Crystal  Case  Method  Remark  Quadrupole coupling C_Q of ¹⁷O [MHz]
a-InGaZnO4 at a low density of 4.75 g/cm³  O atom (bonded to 1 In, 1 Ga and 1 Zn; 3.17 Å from the defect) at an O vacancy holding one H (charge +1; as H on metal; the missing O was bonded to 2 In and 1 Ga; nearest metals Ga at 1.7 Å, In at 2.0 Å, In at 2.4 Å, Ga at 3.3 Å and Zn at 3.8 Å)  HSE06 on r2SCAN geometries  such values missed their lab check; a learned potential made the glass  5.11